First-principles data

| Formula | Space group | Theory | Minimum optical phonon frequency ω$_{min}$ at the Γ point (imaginary modes negative) [1/cm] |
|---|---|---|---|
| TaW$_3$ | P4/mmm, tetragonal | PET-MAD-S 1.6 (machine-learned potential) | 129.5 |